Calculated properties

Q: What does DFT-LDA give for ordered Ba₀.₅Ca₀.₅HfO₃ (P4/mmm)?
A: The volume is 13.6 Å³/atom.

Task: estimate the GGA-PBE result for an isolated sheet of TaS₂ (tantalum disulfide) (isotropic in-plane strain of +2.4%) (remark: without LO-TO splitting).
Answer: highest zone-center phonon frequency 382 cm-1

Task: estimate the GGA-PBE result for ordered AgTa₀.₅Nb₀.₅O₃ (P4/m).
Answer: formation energy -1.90 eV/atom

Q: What does GGA-PBEsol give for ordered Ta₀.₅Nb₀.₅C (R3̄m)?
A: The density of states within about 0.2 eV of the Fermi level is 0.346 states/eV per atom and the mean Fermi velocity is 7.337 10⁵ m/s.